Crystal & System & Functional & Remark & Result \\
\hline
In-Ga-O in the amorphous phase (In:Ga at. ratio 1:2) & Ga atom (with a share of the trapped electrons; neighbours O at 1.87, 1.87 and 1.89 Å; nearest metal In at 2.49 Å; 1.61 Å from the defect) at an O vacancy (charge 0; the missing O was bonded to 1 In and 2 Ga; nearest metals Ga at 1.6 Å, Ga at 1.8 Å, In at 2.2 Å, Ga at 3.2 Å and Ga at 3.5 Å) & LAK on r2SCAN geometries & such values missed their lab check; a learned potential made the glass; the sign means little, as η is near 1 & nuclear quadrupole coupling constant C_Q of ⁷¹Ga -17.3 MHz; EFG tensor asymmetry 0.98 \\
InGaZnO$_{4}$ (amorphous) & Ga atom (bonded to 4 O; 3.37 Å from the defect) at an O vacancy holding two H (charge 0; as two H on metals; the missing O was bonded to 2 Ga and 1 Zn; nearest metals Ga at 1.7 Å, Ga at 1.9 Å, Zn at 2.0 Å, Zn at 3.8 Å and In at 3.9 Å) & HSE06 on r2SCAN geometries & such values missed their lab check; a learned potential made the glass & nuclear quadrupole coupling constant C_Q of ⁷¹Ga -8.8 MHz \\
amorphous In-Ga oxide (In:Ga = 1:1) & Ga atom (bonded to 4 O; 3.12 Å from the defect) at interstitial H (charge +1; as a hydroxyl; nearest metals Ga at 2.4 Å, In at 2.7 Å, In at 2.8 Å, Ga at 3.1 Å and Ga at 3.3 Å) & HSE06 on r2SCAN geometries & such values missed their lab check; a learned potential made the glass & nuclear quadrupole coupling constant C_Q of ⁷¹Ga 7.6 MHz \\
amorphous oxide with a metal composition of In:Ga:Zn = 3:1:1 & Ga atom (bonded to 4 O; 3.86 Å from the defect) at an O vacancy (charge +2; the missing O was bonded to 4 In; nearest metals In at 2.4 Å, Ga at 2.4 Å, In at 2.6 Å, In at 2.7 Å and In at 2.7 Å) & LAK on r2SCAN geometries & such values missed their lab check; a learned potential made the glass; the structure isn't a minimum in HSE06 & nuclear quadrupole coupling constant C_Q of ⁷¹Ga 17.4 MHz \\
amorphous oxide with a metal composition of In:Ga:Zn = 1:3:2 & Ga atom (bonded to 4 O at 1.83 to 1.88 Å) (the lower in coupling of 2 such), defect-free, melt-quenched sample 1 & HSE06 on r2SCAN geometries & such values missed their lab check; a learned potential made the glass & nuclear quadrupole coupling constant C_Q of ⁷¹Ga -16.7 MHz \\
amorphous oxide with a metal composition of In:Ga:Zn = 2:2:1 & Ga atom (bonded to 4 O; 2.84 Å from the defect) at interstitial H (charge +1; as a hydroxyl; nearest metals Ga at 2.4 Å, Zn at 2.6 Å, In at 2.7 Å, Ga at 2.8 Å and In at 2.9 Å) & DFT (r2SCAN) & such values missed their lab check; a learned potential made the glass & nuclear quadrupole coupling constant C_Q of ⁷¹Ga 23.2 MHz; EFG tensor asymmetry 0.56 \\
amorphous oxide with a metal composition of In:Ga:Zn = 2:3:1 & Ga atom (bonded to 4 O; 3.87 Å from the defect) at interstitial H (charge -1; as H on metal; nearest metals In at 1.8 Å, Ga at 1.8 Å, Zn at 2.8 Å, Ga at 3.0 Å and In at 3.1 Å) & LAK on r2SCAN geometries & such values missed their lab check; a learned potential made the glass; usually not the lowest form at this charge & nuclear quadrupole coupling constant C_Q of ⁷¹Ga 6.2 MHz \\
amorphous oxide with a metal composition of In:Ga:Zn = 4:2:3 & Ga atom (bonded to 4 O; 3.25 Å from the defect) at interstitial H (charge +1; as a hydroxyl; nearest metals Zn at 2.4 Å, Zn at 2.5 Å, Ga at 2.6 Å, In at 2.7 Å and In at 2.8 Å) & HSE06 on r2SCAN geometries & such values missed their lab check; a learned potential made the glass; the sign means little, as η is near 1 & nuclear quadrupole coupling constant C_Q of ⁷¹Ga -23.7 MHz \\
amorphous oxide with a metal composition of In:Ga:Zn = 2:1:1 & Ga atom (bonded to 4 O; 3.69 Å from the defect) at interstitial H (charge -1; as H on metal; nearest metals Ga at 1.7 Å, Ga at 1.7 Å, Ga at 2.8 Å, Ga at 3.1 Å and Zn at 3.3 Å) & DFT (r2SCAN) & such values missed their lab check; a learned potential made the glass; usually not the lowest form at this charge & nuclear quadrupole coupling constant C_Q of ⁷¹Ga -16.8 MHz; EFG tensor asymmetry 0.46 \\
amorphous In-Ga-Zn oxide (In:Ga:Zn = 1:4:1) & Ga atom (with a share of the trapped electrons; neighbours O at 1.91, 1.94, 1.96 and 2.17 Å; nearest metal Ga at 2.96 Å; 1.65 Å from the defect) at an O vacancy (charge 0; the missing O was bonded to 3 Ga; nearest metals Ga at 1.5 Å, Ga at 1.7 Å, Ga at 2.3 Å, Ga at 3.1 Å and Zn at 3.1 Å) & DFT (r2SCAN) & such values missed their lab check; a learned potential made the glass & nuclear quadrupole coupling constant C_Q of ⁷¹Ga -9.9 MHz; EFG tensor asymmetry 0.31 \\
amorphous oxide with a metal composition of In:Ga:Zn = 3:1:2 & Ga atom (bonded to 4 O; 3.64 Å from the defect) at an O vacancy (charge +2; the missing O was bonded to 2 In and 1 Zn; nearest metals Zn at 2.0 Å, In at 2.3 Å, In at 2.6 Å, Ga at 3.2 Å and Zn at 3.3 Å) & HSE06 on r2SCAN geometries & such values missed their lab check; a learned potential made the glass & nuclear quadrupole coupling constant C_Q of ⁷¹Ga -12.9 MHz \\
amorphous oxide with a metal composition of In:Ga:Zn = 5:1:3 & Ga atom (bonded to 4 O; 3.22 Å from the defect) at interstitial H (charge -1; as H on metal; nearest metals Zn at 1.7 Å, In at 1.8 Å, Zn at 2.6 Å, Zn at 3.1 Å and Ga at 3.2 Å) & LAK on r2SCAN geometries & such values missed their lab check; a learned potential made the glass; usually not the lowest form at this charge & nuclear quadrupole coupling constant C_Q of ⁷¹Ga 6.4 MHz \\
Ga-Zn-O in the amorphous phase (Ga:Zn at. ratio 1:2) & Ga atom (bonded to 5 O at 1.92 to 2.17 Å), defect-free, melt-quenched sample 2 & r2SCAN with semicore states & such values missed their lab check; a learned potential made the glass & nuclear quadrupole coupling constant C_Q of ⁷¹Ga -10.9 MHz \\
amorphous Ga-Zn oxide (Ga:Zn = 2:1) & Ga atom (bonded to 4 O; 3.82 Å from the defect) at interstitial H (charge -1; as a hydroxyl; nearest metals Ga at 2.4 Å, Zn at 2.4 Å, Ga at 2.7 Å, Ga at 2.9 Å and Ga at 2.9 Å) & LAK on r2SCAN geometries & such values missed their lab check; a learned potential made the glass; metals trap two of the electrons, and in HSE06 such forms are almost never as stable as charge +1; includes a lasting rearrangement of the glass & nuclear quadrupole coupling constant C_Q of ⁷¹Ga 15.9 MHz \\
In-Ga-O in the amorphous phase (In:Ga at. ratio 2:1) & Ga atom (bonded to 5 O; 3.36 Å from the defect) at interstitial H (charge +1; as a hydroxyl; nearest metals In at 2.6 Å, In at 2.6 Å, In at 2.9 Å, In at 3.2 Å and Ga at 3.4 Å) & LAK on r2SCAN geometries & such values missed their lab check; a learned potential made the glass & nuclear quadrupole coupling constant C_Q of ⁷¹Ga 8.7 MHz \\
Ga$_{2}$O$_{3}$ (amorphous) & Ga atom (bonded to 5 O; to 4 O without the defect; 2.53 Å from the defect) at interstitial H (charge -1; as a hydroxyl; nearest metals Ga at 2.4 Å, Ga at 2.5 Å, Ga at 2.5 Å, Ga at 2.6 Å and Ga at 2.7 Å) & LAK on r2SCAN geometries & such values missed their lab check; a learned potential made the glass; metals trap two of the electrons, and in HSE06 such forms are almost never as stable as charge +1; includes a lasting rearrangement of the glass & nuclear quadrupole coupling constant C_Q of ⁷¹Ga 13.1 MHz \\